First-principles data

formula, case, theory, remark, vertical emission energy if radiative (electron capture at charge 0) [eV], vertical photoionization energy (electron release from charge -1) [eV]
monoclinic HfO2, "substitutional C impurity at the O site next to a substitutional Sn impurity at the Hf site, on the O site with 3 Hf neighbours at a mean 2.08 Å, net spin 2 μB at charge 0 and 1 μB at charge -1, in a metastable form at charge -1", DD-r2SCAN, one charge is never the lowest (negative U); the spin is unsure; such values missed their lab check, 1.80, 3.98